1. BaLaTi2O5 in P4/mmm: r²SCAN+U (remark: metallic, and in good metals electrons carry most of the heat) electronic part of the thermal conductivity (WF law, r2SCAN, 300 K) 14 W/(m·K), Pugh's ductility index (B/G) 1.90, longitudinal acoustic velocity 6.54 km s⁻¹, sound velocity v<sub>T</sub> (shear mode) 3.64 km s⁻¹, mean sound velocity v<sub>m</sub> 4.05 km s⁻¹, Debye temperature θ<sub>D</sub> 505 K, minimum phonon thermal conductivity 1.3 W/(m·K)